Computed values

## bare monoclinic HfO2(-111), surface Hf atom (bonded to 7 O, and to S of the adsorbate; 1.5 Å below the adsorbate-free surface's top heavy atom) beside reacted MeSH (split into CH3S (on Hf) and H (on O)), coverage 0.76 per nm²
PBEsol ΔSCF on r²SCAN+rVV10 geometries results
remark: its lab check passed, but had no case like this; other products may be lower; less sure for a transition metal in a compound
hafnium 4f7/2 core-electron binding energy shift (ΔCEBE) from the same level in the substrate: 0.06 eV

## (SH + H)/Ge(100)-(2×1) (one pair per dimer, all SH on one side of the row), Hf atom (in C6H18HfN3; bonded to 3 N, and to S of the surface) of the adsorbed product of the step S-H* + Hf(NMe2)4 → S-Hf(NMe2)3* + HNMe2, surface coverage 0.78 nm⁻²
HSE06 ΔSCF on r²SCAN+rVV10 geometries results
remark: not checked against measurements; the product may have lower forms; less sure for a transition metal in a compound
XPS chemical shift of Hf 4f7/2 with respect to Hf bonded to 4 N in TDMAHf vapor: -0.01 eV

## TiN(111), with a full layer of O in the places of the next N, and H on one O in three, Hf atom (in C12H35HfN4; bonded to 4 N, and to O of the surface) of reacted Hf(NEtMe)4 (turned into C12H35HfN4 (with H3 from the slab, on O)), coverage 0.62 per nm²
RPBE ΔSCF on r²SCAN+rVV10 geometries results
remark: not checked against measurements; an idealized termination; other products may be lower; less sure for a transition metal in a compound
core-level Hf 4f7/2 binding-energy shift (relative to Hf bonded to 4 N in gaseous Hf(NEtMe)4, after adding the adsorbate-free surface's work function): 0.33 eV

## hydroxylated monoclinic ZrO2(-111), with 4.5 bridging OH per nm², Hf atom (bonded to 4 F, and to 2 O of the surface) of intact adsorbed HfF4, coverage 0.75 per nm²
PBEsol ΔSCF on r²SCAN+rVV10 geometries results
remark: not checked against measurements; a bond of the surface opens; less sure for a transition metal in a compound
hafnium 4f7/2 core-electron binding energy shift (ΔCEBE) from Hf bonded to 4 F in gaseous HfF4: -3.16 eV

## amorphous Si2N2O with 1.7 NH2, 3.4 OH and 3.4 NH per nm², Hf atom (bonded to 4 N, and to O of the surface) of intact adsorbed Hf(NMe2)4, coverage 0.85 per nm²
r²SCAN ΔSCF on r²SCAN+rVV10 geometries results
remark: not checked against measurements; one small patch, and a learned potential made the glass; the surface is metastable, as it has a lower form; less sure for a transition metal in a compound
XPS chemical shift of Hf 4f7/2 with respect to Hf bonded to 4 N in TDMAHf vapor: 0.07 eV
Hf 4f7/2 core-level shift, initial-state term, relative to Hf with 4 N neighbors in gaseous Hf[N(CH3)2]4: 0.87 eV
ΔBE_FS of Hf 4f7/2 relative to Hf bonded to 4 N in gaseous Hf(NMe2)4: -0.80 eV

## bare Cu(111), Hf atom (bonded to 4 O, and to 2 Cu of the surface) of intact adsorbed Hf(OtBu)4, coverage 0.67 per nm²
r²SCAN ΔSCF on r²SCAN+rVV10 geometries results
remark: not checked against measurements; less sure for a transition metal in a compound
core-level Hf 4f7/2 binding-energy shift (relative to Hf bonded to 4 O in gaseous Hf(OtBu)4, after adding the adsorbate-free surface's work function): -0.25 eV
initial-state part of the Hf 4f7/2 shift (relative to Hf bonded to 4 O in gaseous Hf(OtBu)4, after adding the adsorbate-free surface's work function): 1.87 eV
final-state (screening) part of the Hf 4f7/2 shift (relative to Hf bonded to 4 O in gaseous Hf(OtBu)4, after adding the adsorbate-free surface's work function): -2.12 eV

## uncovered (111) face of iridium, Hf atom (bonded to 3 N and C, and to 2 Ir of the surface) of intact adsorbed HfCp(NMe2)3, surface coverage 0.98 nm⁻²
r²SCAN ΔSCF on r²SCAN+rVV10 geometries results
remark: not checked against measurements; partly dissociated, with a bond stretched by over 18%; less sure for a transition metal in a compound
core-level Hf 4f7/2 binding-energy shift (relative to Hf bonded to 3 N and 5 C in gaseous HfCp(NMe2)3, after adding the adsorbate-free surface's work function): 0.30 eV
initial-state part of the Hf 4f7/2 shift (relative to Hf bonded to 3 N and 5 C in gaseous HfCp(NMe2)3, after adding the adsorbate-free surface's work function): 2.68 eV
final-state (screening) part of the Hf 4f7/2 shift (relative to Hf bonded to 3 N and 5 C in gaseous HfCp(NMe2)3, after adding the adsorbate-free surface's work function): -2.38 eV

## bare GaAs(110) surface, Hf atom (bonded to 4 N, and to As of the surface) of intact adsorbed Hf(NMe2)4, surface coverage 0.74 nm⁻²
HSE06 ΔSCF on r²SCAN+rVV10 geometries results
remark: not checked against measurements; less sure for a transition metal in a compound
XPS chemical shift of Hf 4f7/2 with respect to Hf bonded to 4 N in TDMAHf vapor: 0.76 eV